1. amorphous Ga-Zn-O with Ga:Zn = 1:2, O atom (bonded to 2 Ga and 2 Zn; 3.34 Å from the defect) at an O vacancy holding two H (charge 0; as two H on metals; the missing O was bonded to 4 Zn; nearest metals Zn at 1.6 Å, Zn at 1.8 Å, Zn at 2.3 Å, Zn at 2.6 Å and Zn at 3.4 Å): r2SCAN (remark: not checked against measurements; a learned potential made the glass; with the core hole its sign may differ) O 1s BE shift (initial state only) vs. mean O BE of the defect-free film 0.22 eV, initial-state ΔBE(O 1s) vs. the same atom without the defect 0.02 eV
2. non-crystalline In–Ga–Zn oxide with [In]:[Ga]:[Zn] = 10:1:1, O atom (neighbours In at 2.07 Å (which has 5 O), In at 2.08 Å (5 O), In at 2.17 Å (6 O); 2.62 Å from the defect) at an O vacancy (charge 0; the missing O was bonded to 3 In and 1 Zn; nearest metals In at 2.1 Å, In at 2.1 Å, Zn at 2.6 Å, In at 2.9 Å and Zn at 3.7 Å): r2SCAN (remark: not checked against measurements; a learned potential made the glass; with the core hole its sign may differ) O 1s BE shift (initial state only) vs. mean O BE of the defect-free film -0.08 eV, initial-state ΔBE(O 1s) vs. the same atom without the defect -0.72 eV
3. Ga2O3 (amorphous), O atom (bonded to 3 Ga; 3.03 Å from the defect) at an O vacancy holding one H (charge +1; as H on metal; the missing O was bonded to 3 Ga; nearest metals Ga at 1.9 Å, Ga at 2.0 Å, Ga at 2.4 Å, Ga at 2.8 Å and Ga at 3.6 Å): r2SCAN (remark: not checked against measurements; a learned potential made the glass; without the cell's charged background, about 0.2 eV higher per unit of positive charge; with the core hole its sign may differ) O 1s BE shift (initial state only) vs. mean O BE of the defect-free film 0.53 eV, initial-state ΔBE(O 1s) vs. the same atom without the defect 0.06 eV
4. amorphous In-Ga-Zn oxide (In:Ga:Zn = 1:4:1), O atom (neighbours Zn at 1.89 Å (which has 4 O), In at 2.01 Å (5 O), In at 2.12 Å (6 O)), defect-free, quenched sample 5: r2SCAN (remark: not checked against measurements; a learned potential made the glass) O 1s BE shift (initial state only) vs. mean O BE of the defect-free film -0.36 eV
5. amorphous InGaZnO4 quenched at 3 K/ps, O atom (bonded to 2 Ga and 1 Zn; 2.94 Å from the defect) at an O vacancy holding one H (charge +1; as H on metal; the missing O was bonded to 1 In, 1 Ga and 1 Zn; nearest metals Zn at 1.8 Å, In at 2.0 Å, Ga at 2.5 Å, Ga at 3.3 Å and In at 3.7 Å): r2SCAN (remark: not checked against measurements; a learned potential made the glass; without the cell's charged background, about 0.2 eV higher per unit of positive charge; with the core hole its sign may differ) O 1s BE shift (initial state only) vs. mean O BE of the defect-free film 0.08 eV, initial-state ΔBE(O 1s) vs. the same atom without the defect 0.04 eV
6. amorphous In-Ga oxide (In:Ga = 2:1), O atom (bonded to 3 In and 1 Ga; 3.70 Å from the defect) at interstitial H (charge -1; as H on metal; nearest metals In at 1.8 Å, Ga at 2.5 Å, Ga at 2.8 Å, Ga at 2.9 Å and Ga at 3.0 Å): r2SCAN (remark: not checked against measurements; a learned potential made the glass; usually not the lowest form at this charge; includes a lasting rearrangement of the glass; without the cell's charged background, about 0.2 eV higher per unit of positive charge; with the core hole its sign may differ) O 1s BE shift (initial state only) vs. mean O BE of the defect-free film 0.22 eV, initial-state ΔBE(O 1s) vs. the same atom without the defect -0.10 eV
7. non-crystalline In–Ga–Zn oxide with [In]:[Ga]:[Zn] = 1:3:2, O atom (bonded to 2 In, 1 Ga and 1 Zn; 2.91 Å from the defect) at an O vacancy with one H 2.1 Å away (charge -1; as H on metal; the missing O was bonded to 1 In, 1 Ga and 1 Zn; the metals nearest to the vacant site are Zn at 1.5 Å, Ga at 1.6 Å, In at 2.4 Å, Ga at 3.1 Å and Zn at 3.3 Å): r2SCAN (remark: not checked against measurements; a learned potential made the glass; the structure isn't a minimum in HSE06; metals trap two of the electrons, and in HSE06 such forms are almost never as stable as charge +1; without the cell's charged background, about 0.2 eV higher per unit of positive charge; with the core hole its sign may differ) O 1s BE shift (initial state only) vs. mean O BE of the defect-free film 0.23 eV, initial-state ΔBE(O 1s) vs. the same atom without the defect 0.10 eV
8. amorphous In-Zn-O with In:Zn = 2:1, O atom (bonded to 4 In; 3.71 Å from the defect) at interstitial H (charge +1; as a hydroxyl; nearest metals In at 2.7 Å, In at 2.8 Å, Zn at 2.8 Å, In at 2.9 Å and In at 3.1 Å): r2SCAN (remark: not checked against measurements; a learned potential made the glass; without the cell's charged background, about 0.2 eV higher per unit of positive charge; with the core hole its sign may differ) O 1s BE shift (initial state only) vs. mean O BE of the defect-free film 0.76 eV, initial-state ΔBE(O 1s) vs. the same atom without the defect 0.11 eV
9. amorphous In-Ga-Zn oxide (In:Ga:Zn = 2:1:3), O atom (bonded to 2 In and 1 Ga; to 3 In and 1 Ga without the defect; 3.93 Å from the defect) at an O vacancy holding one H (charge -1; as H on metal; the missing O was bonded to 2 In, 1 Ga and 1 Zn; nearest metals In at 2.0 Å, In at 2.2 Å, Zn at 2.5 Å, Ga at 3.0 Å and Zn at 3.1 Å): r2SCAN (remark: not checked against measurements; a learned potential made the glass; metals trap two of the electrons, and in HSE06 such forms are almost never as stable as charge +1; without the cell's charged background, about 0.2 eV higher per unit of positive charge; with the core hole its sign may differ) O 1s BE shift (initial state only) vs. mean O BE of the defect-free film -0.18 eV, initial-state ΔBE(O 1s) vs. the same atom without the defect -0.05 eV
10. amorphous In-Ga oxide (In:Ga = 1:5), O atom (neighbours Ga at 1.82 Å (which has 4 O), Ga at 1.86 Å (4 O), In at 2.23 Å (6 O)), defect-free, quenched sample 3: r2SCAN (remark: not checked against measurements; a learned potential made the glass) O 1s BE shift (initial state only) vs. mean O BE of the defect-free film 0.17 eV
11. amorphous In-Zn-O with In:Zn = 5:1, O atom (neighbours In at 2.04 Å (which has 5 O), In at 2.12 Å (5 O), In at 2.27 Å (6 O), Zn at 2.35 Å (5 O); 2.58 Å from the defect) at an O vacancy (charge +2; the missing O was bonded to 3 In and 1 Zn; nearest metals Zn at 2.1 Å, In at 2.4 Å, In at 2.5 Å, In at 2.6 Å and In at 3.1 Å): r2SCAN (remark: not checked against measurements; a learned potential made the glass; without the cell's charged background, about 0.2 eV higher per unit of positive charge; with the core hole its sign may differ) O 1s BE shift (initial state only) vs. mean O BE of the defect-free film 0.18 eV, initial-state ΔBE(O 1s) vs. the same atom without the defect 0.59 eV
12. amorphous In-Ga-Zn oxide (In:Ga:Zn = 2:2:1), O atom (bonded to 2 In and 1 Ga; 2.66 Å from the defect) at interstitial H (charge -1; as a hydroxyl; nearest metals In at 2.6 Å, Ga at 2.7 Å, In at 2.8 Å, Ga at 2.8 Å and In at 2.8 Å): r2SCAN (remark: not checked against measurements; a learned potential made the glass; metals trap two of the electrons, and in HSE06 such forms are almost never as stable as charge +1; includes a lasting rearrangement of the glass; without the cell's charged background, about 0.2 eV higher per unit of positive charge; with the core hole its sign may differ) O 1s BE shift (initial state only) vs. mean O BE of the defect-free film -0.37 eV, initial-state ΔBE(O 1s) vs. the same atom without the defect -0.04 eV
13. non-crystalline In–Ga–Zn oxide with [In]:[Ga]:[Zn] = 3:1:2, O atom (bonded to 2 In and 2 Zn; 3.65 Å from the defect) at interstitial H (charge +1; as a hydroxyl; nearest metals In at 2.4 Å, In at 2.4 Å, Ga at 2.4 Å, Zn at 2.6 Å and Zn at 3.2 Å): r2SCAN (remark: not checked against measurements; a learned potential made the glass; without the cell's charged background, about 0.2 eV higher per unit of positive charge; with the core hole its sign may differ) O 1s BE shift (initial state only) vs. mean O BE of the defect-free film 0.63 eV, initial-state ΔBE(O 1s) vs. the same atom without the defect 0.24 eV
14. amorphous Ga-Zn-O with Ga:Zn = 1:1, O atom (bonded to 1 Ga and 2 Zn; to 1 Ga and 3 Zn without the defect; 2.71 Å from the defect) at an O vacancy (charge +2; the missing O was bonded to 2 Ga and 1 Zn; nearest metals Zn at 2.1 Å, Ga at 2.1 Å, Ga at 2.5 Å, Ga at 3.1 Å and Ga at 3.7 Å): r2SCAN (remark: not checked against measurements; a learned potential made the glass; includes a lasting rearrangement of the glass; without the cell's charged background, about 0.2 eV higher per unit of positive charge; with the core hole its sign may differ) O 1s BE shift (initial state only) vs. mean O BE of the defect-free film -0.28 eV, initial-state ΔBE(O 1s) vs. the same atom without the defect -0.23 eV
15. non-crystalline In–Ga–Zn oxide with [In]:[Ga]:[Zn] = 2:1:2, O atom (bonded to 1 In and 3 Zn; 3.34 Å from the defect) at an O vacancy holding two H (charge +2; as one H on metal and a hydroxyl; the missing O was bonded to 3 In and 1 Zn; nearest metals Zn at 1.9 Å, In at 2.1 Å, In at 2.2 Å, Ga at 3.7 Å and In at 3.8 Å): r2SCAN (remark: not checked against measurements; a learned potential made the glass; without the cell's charged background, about 0.2 eV higher per unit of positive charge; with the core hole its sign may differ) O 1s BE shift (initial state only) vs. mean O BE of the defect-free film -0.18 eV, initial-state ΔBE(O 1s) vs. the same atom without the defect -0.03 eV
16. amorphous In-Ga-Zn oxide (In:Ga:Zn = 1:2:1), O atom (bonded to 1 In, 1 Ga and 1 Zn; 3.86 Å from the defect) at interstitial H (charge -1; as H on metal; nearest metals Ga at 1.6 Å, Ga at 2.7 Å, Zn at 2.7 Å, Zn at 3.0 Å and Zn at 3.3 Å): r2SCAN (remark: not checked against measurements; a learned potential made the glass; usually not the lowest form at this charge; without the cell's charged background, about 0.2 eV higher per unit of positive charge; with the core hole its sign may differ) O 1s BE shift (initial state only) vs. mean O BE of the defect-free film -0.05 eV, initial-state ΔBE(O 1s) vs. the same atom without the defect -0.12 eV
17. non-crystalline In–Ga–Zn oxide with [In]:[Ga]:[Zn] = 1:1:4, O atom (bonded to 2 In and 2 Zn; 2.84 Å from the defect) at an O vacancy holding two H (charge +2; as one H on metal and a hydroxyl; the missing O was bonded to 2 In and 2 Zn; nearest metals In at 1.9 Å, Zn at 2.1 Å, Zn at 2.2 Å, Ga at 3.1 Å and In at 3.2 Å): r2SCAN (remark: not checked against measurements; a learned potential made the glass; without the cell's charged background, about 0.2 eV higher per unit of positive charge; with the core hole its sign may differ) O 1s BE shift (initial state only) vs. mean O BE of the defect-free film 0.09 eV, initial-state ΔBE(O 1s) vs. the same atom without the defect 0.10 eV
18. non-crystalline In–Ga–Zn oxide with [In]:[Ga]:[Zn] = 5:1:3, O atom (bonded to 3 In; 3.78 Å from the defect) at interstitial H (charge +1; as a hydroxyl; nearest metals Zn at 2.4 Å, Ga at 2.4 Å, In at 2.4 Å, In at 2.5 Å and Zn at 2.6 Å): r2SCAN (remark: not checked against measurements; a learned potential made the glass; without the cell's charged background, about 0.2 eV higher per unit of positive charge; with the core hole its sign may differ) O 1s BE shift (initial state only) vs. mean O BE of the defect-free film -0.08 eV, initial-state ΔBE(O 1s) vs. the same atom without the defect 0.08 eV
19. amorphous In-Ga-O with In:Ga = 1:1, O atom (bonded to 3 In; 3.98 Å from the defect) at interstitial H (charge +1; as a hydroxyl; nearest metals Ga at 2.4 Å, In at 2.6 Å, In at 2.6 Å, In at 2.7 Å and In at 2.9 Å): r2SCAN (remark: not checked against measurements; a learned potential made the glass; without the cell's charged background, about 0.2 eV higher per unit of positive charge; with the core hole its sign may differ) O 1s BE shift (initial state only) vs. mean O BE of the defect-free film -0.17 eV, initial-state ΔBE(O 1s) vs. the same atom without the defect 0.21 eV
20. amorphous In-Zn oxide (In:Zn = 1:3), O atom (bonded to 4 Zn; 3.19 Å from the defect) at an O vacancy (charge +2; the missing O was bonded to 1 In and 3 Zn; nearest metals Zn at 2.2 Å, Zn at 2.4 Å, Zn at 2.4 Å, In at 2.6 Å and Zn at 3.1 Å): r2SCAN (remark: not checked against measurements; a learned potential made the glass; without the cell's charged background, about 0.2 eV higher per unit of positive charge; with the core hole its sign may differ) O 1s BE shift (initial state only) vs. mean O BE of the defect-free film -0.10 eV, initial-state ΔBE(O 1s) vs. the same atom without the defect 0.10 eV
21. amorphous In-Ga-O with In:Ga = 3:1, O atom (bonded to 4 In; 2.76 Å from the defect) (the lower in shift of 2 such) at an O vacancy holding one H (charge +1; as H on metal; the missing O was bonded to 4 In; nearest metals In at 2.0 Å, In at 2.2 Å, In at 2.4 Å, In at 2.6 Å and In at 3.3 Å): r2SCAN (remark: not checked against measurements; a learned potential made the glass; without the cell's charged background, about 0.2 eV higher per unit of positive charge; with the core hole its sign may differ) O 1s BE shift (initial state only) vs. mean O BE of the defect-free film -0.27 eV, initial-state ΔBE(O 1s) vs. the same atom without the defect 0.03 eV
22. non-crystalline In–Ga–Zn oxide with [In]:[Ga]:[Zn] = 3:1:1, O atom (bonded to 3 In and 1 Zn; 3.85 Å from the defect) at interstitial H (charge +1; as a hydroxyl; nearest metals In at 2.3 Å, In at 2.6 Å, In at 2.7 Å, In at 2.9 Å and In at 3.3 Å): r2SCAN (remark: not checked against measurements; a learned potential made the glass; includes a lasting rearrangement of the glass; without the cell's charged background, about 0.2 eV higher per unit of positive charge; with the core hole its sign may differ) O 1s BE shift (initial state only) vs. mean O BE of the defect-free film 0.38 eV, initial-state ΔBE(O 1s) vs. the same atom without the defect -0.03 eV
23. amorphous In-Ga-O with In:Ga = 1:2, O atom (bonded to 1 In and 2 Ga; 2.62 Å from the defect) at interstitial H (charge +1; as a hydroxyl; nearest metals Ga at 2.3 Å, In at 2.7 Å, Ga at 3.1 Å, In at 3.3 Å and Ga at 3.3 Å): r2SCAN (remark: not checked against measurements; a learned potential made the glass; without the cell's charged background, about 0.2 eV higher per unit of positive charge; with the core hole its sign may differ) O 1s BE shift (initial state only) vs. mean O BE of the defect-free film 0.07 eV, initial-state ΔBE(O 1s) vs. the same atom without the defect 0.01 eV
24. amorphous In-Ga-Zn oxide (In:Ga:Zn = 3:2:1), O atom (bonded to 3 In and 1 Zn; 3.78 Å from the defect) at interstitial H (charge +1; as a hydroxyl; nearest metals In at 2.5 Å, Zn at 2.5 Å, Zn at 2.8 Å, In at 2.9 Å and In at 3.0 Å): r2SCAN (remark: not checked against measurements; a learned potential made the glass; without the cell's charged background, about 0.2 eV higher per unit of positive charge; with the core hole its sign may differ) O 1s BE shift (initial state only) vs. mean O BE of the defect-free film 0.61 eV, initial-state ΔBE(O 1s) vs. the same atom without the defect 0.23 eV